When substitutional manganese on the lithium site (Mn_Li) (3-fold site) in Li2 O6 Te1 Ti1 in No. 146 (1 out of 8) is calculated with DFT-r2SCAN, the substitution energy is 1.54 eV.
When ordered Cd₀.₂Zn₀.₈Se₀.₄Te₀.₆ in No. 8 is calculated with DFT-PBEsol, the hole mass (harmonic mean over directions) is 0.182 m_e.
We ran DFT-HSE06 on Y3Mg2Ga in C2/m and found that its density of states within about 0.4 eV of the Fermi level is 0.640 states/eV per atom.
We ran DFT-HSE06 on the Ge2 La3 Ni2(010) surface in No. 71 (8.6 Å thick layer) (remark: doubtful: it includes the strain energy of another functional's geometry) and found that its surface energy is 1.09 J/m2.
We ran SOGGA on the (001) surface of PtCu4 in I4/m (3.7 Å film) and found that its work function is 4.97 eV.
When the neutral carbon interstitial (Cᵢ) in Ag8 Mg1 Sn2 in No. 2 (33 atoms/cell) is calculated with DFT-r2SCAN, the largest shift of a host atom is 0.179 Å.
When the Nb4 Rh1 Ta3(110) surface in No. 123 (11.5 Å thick layer) is calculated with DFT-r2SCAN, the calculated band gap is 0.00 eV.
We ran DFT-PBEsol on Al2 Fe1 Li1 O6 in No. 12 (remark: not the ground state) and found that its magnetic moment is 0.30 μB/atom.
When substitutional ruthenium on the cobalt site (Ru_Co) in C15 TaCo₂ (1 out of 16) is calculated with DFT-HSE06 (remark: doubtful: the cells may be in different spin or electronic states, so their differences needn't come from the stated change), the density of states within about 0.4 eV of the Fermi level is 0.470 states/eV per atom, the spin polarisation near the Fermi level is 23.97 %, the net spin moment of the cell is 34.68 μB and the largest spin moment on one atom is 2.264 μB.
When substitutional sulfur on the fluorine site (S_F) (site 4 of 5) in F11 Na1 V1 Zr2 in No. 12 (1 out of 22) is calculated with DFT-r2SCAN, the net spin moment of the cell is 5 μB and the largest spin moment on one atom is 2.045 μB.
We ran DFT-r2SCAN on a neutral lanthanum-on-calcium antisite (La_Ca) in Ca1 La1 Se2 in No. 141 (vs. pure elements, 32 atoms/cell) and found that its formation energy is -0.04 eV.
When the (001) surface of HfPt2Cu in Pmmn (9.6 Å film) is calculated with DFT (LDA), the density of states within about 0.2 eV of the Fermi level is 0.355 states/eV per atom.
We ran DFT-HSE06 on Ni3In in Pm-3m and found that its density of states within about 0.2 eV of the Fermi level is 0.293 states/eV per atom and its spin polarisation near the Fermi level is 1.05 %.
We ran PBEsol+DMFT on the Cl6 Cr1 Na1 Tl2(10-10) surface in No. 164 (11.9 Å thick layer) and found that its largest lasting moment of a d shell in the paramagnet is 3.053 μB and its largest instantaneous moment of a d shell is 3.211 μB.
When substitutional hafnium on the bismuth site (Hf_Bi) in Ba2 Bi1 O6 Sc1 in No. 225 (1 out of 4) is calculated with DFT-HSE06 (remark: doubtful: it includes the strain energy of another functional's geometry), the substitution energy is -6.44 eV.
When Rh2 Y1 Zn2 in No. 127 is calculated with r2SCAN-L, the density of states within about 0.2 eV of the Fermi level is 0.320 states/eV per atom.